Computed values

Within DFT (PBEsol), the band of the Si-O stretch of OH bonded to Si (mixed with the bend of OH bonded to Si; motion of the slab's own bonds; the lower in wavenumber of 2 such; 3 modes per cell) at the reacting site before the step O-SiMe3* + [AlMe2(OiPr)]2 → O-Al2Me3(OiPr)2* + SiMe4 (earlier: SiMe3(NMe2) binds at O-H and loses NMe2 as HNMe2) on (101) surface of α-cristobalite SiO$_2$ with 4.9 Q³ silanols/nm² (1.6 nm² supercell) is found to have a mean internuclear distance r of the bonds taking part in the stretch of 1.640 Å.

An F atom (bonded to Mo, and to Hf of the surface) of intact adsorbed MoF6 on hydroxylated m-HfO$_2$(001) slab with 7.6 bridge-bonded OH per nm² of surface (adsorbed at a surface density of 0.95 × 10¹⁴ per cm²) was studied in PBEsol ΔSCF on r²SCAN+rVV10 geometries (remark: its lab check passed, but had no case like this; at best metastable, as a reacted form is lower), where its binding energy E$_b$ of the fluorine 1s level with respect to the vacuum level of the surface without adsorbates (calibrated to one measured line) equals 689.99 eV.

Within TASK on r²SCAN geometries, Hf-doped ZnO (P63mc, 6.25% of Zn sites substituted, 2.6×10²¹ cm⁻³) (without spin-orbit coupling, r2SCAN cell size and shape kept as before doping, periodically spaced neutral dopants, local point group 3m) (remark: not checked against measurements; another form is close in energy, and other methods may prefer it) is found to have a Fermi level relative to the conduction band minimum in the rigid-band model of the undoped host with the same number of electrons of 2.375 eV and a N(E$_F$) of the undoped host with rigid bands filled to the same electron concentration of 4.8e+21 per eV per cm³.

A Hf–H defect pair (Hf$_{La}$–H$_{i}$) in hexagonal lanthanum oxide in P$\bar{3}$m1 (q = +2, point group C1) was studied in r2SCAN meta-GGA, where its d(H–O) at the defect equals 0.988 Å, its H···O distance from the defect H atom to the nearest acceptor it points toward equals 1.676 Å and its net μ$_{spin}$ equals 0 μB.

The Ta interstitial in corundum (alumina) (μ$_{tot}$(q = 0) = 1 μB, μ$_{tot}$(q = -1) = 2 μB, q = 0 in a metastable atomic configuration) was studied in HISS (remark: one charge is never the lowest (negative U); the spin is unsure; this method missed its lab check), where its acceptor ionization energy (0/1−) equals 8.01 eV and its E$_c$ − ε(0/1−) equals 1.44 eV.

Within r²SCAN on r²SCAN+rVV10 geometries, a C atom (in C5H7O2; bonded to O and 2 C; one of 2 alike) of reacted acetylacetone (enol) (split into C5H7O2 (on Si) and H (on Si)) on unpassivated Si(111) surface in the 2×2 adatom–rest-atom structure (adsorbed at a surface density of 0.65 × 10¹⁴ per cm²) (remark: the real surface's full reconstruction is left out; other products may be lower; less sure, as electrons probably drifted into a level that the hole pulls down) is found to have a Bader charge on core-ionised C, counting the hole's positive charge of -0.50 e and a screening electrons gained by the adsorbate with the core hole (Bader count, which overstates charge transfer) of 0.85.

Si/C co-substituted zinc-blende Al$_{0.75}$Sc$_{0.25}$N with cation-site Si and anion-site C fractions of 8.33% and 8.33% respectively (fully relaxed, single Al$_{32}$Sc$_{12}$Si$_4$C$_4$N$_{44}$ SQS) was studied in r²SCAN+rVV10, where its effective coordination of Al atoms equals 4.0, its average bond distance of Al to its bonded neighbors equals 1.915 Å, its effective coordination of Sc atoms equals 4.0, its average bond distance of Sc to its bonded neighbors equals 2.069 Å, its effective coordination of Si atoms equals 4.0 and its average bond distance of Si to its bonded neighbors equals 1.817 Å.

Interstitial As in PbZrO3 in Pbam (with the pure elements as reservoirs) was studied in HSE06 hybrid DFT (remark: a lower state may be missing; not checked against measurements), where its defect formation energy E^f for a mid-gap Fermi level equals 2.92 eV, its q minimizing the formation energy E$_f$(q) at E$_F$ = E$_g$/2 above the VBM equals 3 e, its ΔE$_f$(q = +3) with the Fermi energy at the VBM equals -2.96 eV, its ΔE$_f$(q = +2) with the Fermi energy at the VBM equals -0.71 eV, its ΔE$_f$(q = -1) with the Fermi energy at the VBM equals 6.60 eV and its ΔE$_f$(q = -3) with the Fermi energy at the VBM equals 12.30 eV.

Within r²SCAN on HSE06 geometries, a Nb–H defect pair (Nb$_{Zr}$–H$_{i}$) in baddeleyite (zirconia) (charge -1, spin 1/2, about C1 symmetry, nucleus: Nb with 1 H at 1.77 Å and 7 O at 2.08 to 2.34 Å, part of the defect and with the most spin) (remark: not checked against measurements) is found to have a nuclear quadrupole coupling constant for niobium-93 of -43.0 MHz.

Within RPBE on r²SCAN geometries, Sn diffusion by exchange with a vacancy in tantalum nitride in P$\bar{6}$m2 (substitutional on the N site, paired with V_N) (remark: the same calculation in r2SCAN missed its lab check; may not be converged with the cell's size; a structure wasn't relaxed in its final electronic state) is found to have an activation energy for diffusion with a frozen-in vacancy concentration of 3.55 eV.